Within r²SCAN+rVV10, CsCuZrTe3 in #63 is found to have a mass per unit volume of 5.82 g/cc, an energy relative to the most stable decomposition products of -33 meV atom⁻¹ and a cohesion energy of 4.04 eV per atom.

orthorhombic BeSiN2 in #33 was studied in evGW0, where its calculated electronic band gap equals 7.3 eV.

Within r²SCAN+U, Ba2NiCoO6 in #12 is found to have a volume of 13 A^3/atom.

Within r²SCAN+U, CuVO3 in #63 is found to have a volume of 14 A^3/atom.